Within RPBE//rev-vdW-DF2, AlI3 on Al/Sc-terminated Al3Sc(111) with 7.7 preadsorbed Br atoms/nm² (simulation cell of 1.16 nm² in the surface plane) (remark: the same calculation in rev-vdW-DF2 missed its lab check on clean surfaces) is found to have an adsorption energy (negative if bound) of 0.25 eV. Mo(C6H6)2 adsorbed on Mo(321) precovered with 6.6 CO per nm² (1.67 nm² cell) was studied in optB88-vdW//rev-vdW-DF2 (remark: the same calculation in rev-vdW-DF2 missed its lab check on clean surfaces; a bond is so stretched that an adsorbate may be little more than its pieces), where its adsorption energy (negative if bound) equals -3.37 eV. Within ωB97M-V//r2SCAN+rVV10, CF2 on the AlN(0001) surface with three F atoms per four top-layer Al (coverage 1.00 × 10¹⁴ cm⁻², molecular state) (remark: not checked against measurements; the slab has an unscreened polarization field; at best metastable, as a reacted form is lower in r2SCAN+rVV10; a bond of the surface opens) is found to have an adsorption energy (negative if bound) of -1.54 eV. Within HSE06-D3//r2SCAN+rVV10, O3 adsorbed on chlorinated α-Al2O3(0001), with 5.1 terminal Cl and 5.1 bridging OH per nm² (coverage 0.73 per nm², intact) (remark: not checked against measurements) is found to have an adsorption energy (negative if bound) of -0.26 eV. Ir(acac)3 adsorbed on Ir(211) precovered with 1.1 acac per nm² (1.82 nm² cell, acac: acetylacetonate) was studied in optB88-vdW//rev-vdW-DF2 (remark: the same calculation in rev-vdW-DF2 missed its lab check on clean surfaces), where its adsorption energy (negative if bound) equals -2.91 eV and its change in adsorption energy from the clean surface (positive if weaker) equals 0.41 eV. Al(CH3CH(CH2)CH3)2(hfac) adsorbed on Al/Cu-terminated η2-CuAl(001) (axes b < c < a) (hfac: hexafluoroacetylacetonate) was studied in optB88-vdW//rev-vdW-DF2 (remark: the same calculation in rev-vdW-DF2 missed its lab check), where its adsorption energy (negative if bound) equals -3.38 eV and its formation energy (against Al(s), CH4(g), H2O(g), HF(g) and H2(g)) equals 9.11 eV. CH3CH(CH3)OH on O-precovered Ru(0001) (9.8 O/nm²) (simulation cell of 1.02 nm² in the surface plane) was studied in r2SCAN+rVV10//rev-vdW-DF2 (remark: the same calculation in rev-vdW-DF2 missed its lab check on clean surfaces), where its adsorption energy (negative if bound) equals -1.46 eV and its change in adsorption energy from the clean surface (positive if weaker) equals -0.36 eV. SiH3CH3 adsorbed on Si-terminated PtSi(011) (axes b < a < c) with 6.3 Cl per nm² adsorbed beforehand (simulation cell of 1.58 nm² in the surface plane) was studied in rev-vdW-DF2 (remark: this method missed its lab check on clean surfaces; the surface itself rearranges), where its adsorption energy (negative if bound) equals -0.22 eV and its change in adsorption energy from the clean surface (positive if weaker) equals 0.09 eV. HF adsorbed on Ru/Si-terminated CsCl-type RuSi(110) precovered with 15.4 F per nm² (simulation cell of 0.97 nm² in the surface plane) was studied in r2SCAN+rVV10//rev-vdW-DF2 (remark: the same calculation in rev-vdW-DF2 missed its lab check on clean surfaces; the surface itself rearranges; the layer rearranges into a lower form than its reference; an adsorbed state may be short-lived; the layer has a lower arrangement that the search missed; the search may have missed a lower arrangement of the layer; may include a further rebuilding of the surface; the layer is metastable), where its adsorption energy (negative if bound) equals -0.24 eV and its change in adsorption energy from the clean surface (positive if weaker) equals -0.03 eV. Within HSE06-D3//r2SCAN+rVV10, EtOH adsorbed on GaN(0001), with three Cl for every four top Ga atoms (coverage 0.95 × 10¹⁴ cm⁻², molecular state) (remark: not checked against measurements; the slab has an unscreened polarization field; a bond of the surface opens) is found to have an adsorption energy (negative if bound) of -0.80 eV. Within HSE06-D3//r2SCAN+rVV10, O2 bound to hydroxylated monoclinic ZrO2(001), areal density of bridging OH 7.5/nm² (coverage 0.93 × 10¹⁴ cm⁻², molecular state) (remark: not checked against measurements) is found to have an adsorption energy (negative if bound) of -0.14 eV. Within RPBE//rev-vdW-DF2, Si2H6 on silicon-terminated tetragonal WSi2(112) with a pre-existing CO coverage of 9.6 per nm² (simulation cell of 1.24 nm² in the surface plane) (remark: the same calculation in rev-vdW-DF2 missed its lab check on clean surfaces; the surface itself rearranges; the layer rearranges into a lower form than its reference; an adsorbed state may be short-lived; the layer has a lower arrangement that the search missed; the search may have missed a lower arrangement of the layer; may include a further rebuilding of the surface; the layer is metastable) is found to have an adsorption energy (negative if bound) of 0.55 eV and a change in adsorption energy from the clean surface (positive if weaker) of 0.34 eV. Within ωB97M-V//r2SCAN+rVV10, trisilylamine adsorbed on bare bixbyite Y2O3(111) (coverage 0.52 × 10¹⁴ cm⁻², molecular state) (remark: not checked against measurements; at best metastable, as a reacted form is lower in r2SCAN+rVV10) is found to have an adsorption energy (negative if bound) of -2.09 eV. Ni(dmap)2 adsorbed on Ni/Si-terminated NiSi(111) precovered with 2.6 N(CH3)2 per nm² (1.54 nm² cell, dmap: 1-dimethylamino-2-propoxide) was studied in rev-vdW-DF2 (remark: this method missed its lab check on clean surfaces; the layer rearranges into a higher form than its reference, and a lower one may exist), where its adsorption energy (negative if bound) equals -2.59 eV. CH3Br adsorbed on the (131) surface of C54-phase TiSi2 with mixed Si/Ti termination (lattice parameters a < b < c) was studied in optB88-vdW//rev-vdW-DF2 (remark: the same calculation in rev-vdW-DF2 missed its lab check), where its adsorption energy (negative if bound) equals -1.03 eV and its formation energy (against CH4(g), HBr(g) and H2(g)) equals -0.30 eV. Within optB88-vdW//rev-vdW-DF2, AlH2Cl on the θ-CuAl2(101) surface terminated by Al and Cu (remark: the same calculation in rev-vdW-DF2 missed its lab check) is found to have an adsorption energy (negative if bound) of -1.48 eV and a formation energy (against Al(s), HCl(g) and H2(g)) of -1.87 eV.